At the a learned potential, Reuss's bound at 300 K, on a structure that the potential relaxed and DFT didn't level, Lu2YPd3As3 (Amm2) shows a bulk modulus in the Reuss approximation at 300 K computed with a machine-learned force field of 116.8 GPa.

According to a learned potential, Reuss's bound at 300 K, on a structure that the potential relaxed and DFT didn't, cubic Ca<sub>4</sub>MgRh<sub>6</sub>Sb<sub>6</sub> (Im-3m, cubic) has a bulk modulus in the Reuss approximation at 300 K computed with a machine-learned force field of 88.3 GPa.

According to PET-OMAD, Reuss's bound at 300 K (on a structure that the potential relaxed and DFT didn't), rhombohedral BaZr(BO<sub>3</sub>)<sub>2</sub> (R-3, rhombohedral) has a bulk modulus in the Reuss approximation at 300 K computed with a machine-learned force field of 71 GPa.

According to a learned potential, Reuss's bound at 300 K, on a structure that the potential relaxed and DFT didn't, YGe (Pnma) has a bulk modulus in the Reuss approximation at 300 K computed with a machine-learned force field of 72.5 GPa.

According to PET-OMAD, Reuss's bound at 300 K (on a structure that the potential relaxed and DFT didn't), orthorhombic YNiGe<sub>2</sub> (Cmcm, orthorhombic) has a bulk modulus in the Reuss approximation at 300 K computed with a machine-learned force field of 96 GPa.

At the a learned potential, Reuss's bound at 300 K, on a structure that the potential relaxed and DFT didn't level, Li5Pd6P6 (Im-3m) shows a bulk modulus in the Reuss approximation at 300 K computed with a machine-learned force field of 66.9 GPa.

At the a learned potential, Reuss's bound at 300 K, on a structure that the potential relaxed and DFT didn't level, hexagonal Hf<sub>5</sub>Ga<sub>3</sub>H (P6<sub>3</sub>/mcm, hexagonal) shows a bulk modulus in the Reuss approximation at 300 K computed with a machine-learned force field of 124.3 GPa.

According to a learned potential, Reuss's bound at 300 K, on a structure that the potential relaxed and DFT didn't, Li2MnZr2Cl12 (P312) has a bulk modulus in the Reuss approximation at 300 K computed with a machine-learned force field of 29.8 GPa.

According to a learned potential, Reuss's bound at 300 K, on a structure that the potential relaxed and DFT didn't, ZnMo2B2 (#59) has a bulk modulus in the Reuss approximation at 300 K computed with a machine-learned force field of 197.7 GPa.

At the a learned potential, Reuss's bound at 300 K, on a structure that the potential relaxed and DFT didn't level, NaAuSn (Pnma) shows a bulk modulus in the Reuss approximation at 300 K computed with a machine-learned force field of 47.7 GPa.

According to PET-OMat, Reuss's bound at 300 K (on a structure that the potential relaxed and DFT didn't), monoclinic Ca<sub>2</sub>PdCu<sub>2</sub>Zn<sub>4</sub> (C2/m, monoclinic) has a bulk modulus in the Reuss approximation at 300 K computed with a machine-learned force field of 60 GPa.

According to a learned potential, Reuss's bound at 300 K, on a structure that the potential relaxed and DFT didn't, cubic Y<sub>3</sub>Au<sub>3</sub>Bi<sub>2</sub>Sb<sub>2</sub> (I2<sub>1</sub>3, cubic) has a bulk modulus in the Reuss approximation at 300 K computed with a machine-learned force field of 86.1 GPa.

At the a learned potential, Reuss's bound at 300 K, on a structure that the potential relaxed and DFT didn't level, tetragonal Li<sub>9</sub>Zn<sub>2</sub>P<sub>2</sub>F<sub>7</sub> (P4/nmm, tetragonal) shows a bulk modulus in the Reuss approximation at 300 K computed with a machine-learned force field of 57.9 GPa.

At the a learned potential, Reuss's bound at 300 K, on a structure that the potential relaxed and DFT didn't level, In3Hg4Pd2Pr (#139) shows a bulk modulus in the Reuss approximation at 300 K computed with a machine-learned force field of 75.8 GPa.

According to PET-MAD, Reuss's bound at 300 K (on a structure that the potential relaxed and DFT didn't), hexagonal Ti<sub>2</sub>AlB<sub>2</sub> (P-6m2, hexagonal) has a bulk modulus in the Reuss approximation at 300 K computed with a machine-learned force field of 125 GPa.

At the a learned potential, Reuss's bound at 300 K, on a structure that the potential relaxed and DFT didn't level, Sm2CuCoO6 (R-3) shows a bulk modulus in the Reuss approximation at 300 K computed with a machine-learned force field of 160 GPa.